| Formula | Space group | Method | Calculated E_g [eV] |
|---|---|---|---|
| Mg3WN4 | Pmn21, No. 31 | HSE06 hybrid DFT | 4.46 |
| KZn7Pd7VF48 | P1, No. 1 | r2SCAN0 | 4.35 |